Simulation summary

formula & symmetry & functional & stiffness matrix element C11 [GPa] & stiffness matrix element C12 [GPa] & stiffness matrix element C13 [GPa] & stiffness matrix element C33 [GPa] & stiffness matrix element C44 [GPa] \\
\hline
Au3Sr7 & #186 & r2SCAN & 36.1 & 20.6 & 15.4 & 32.4 & 7.3 \\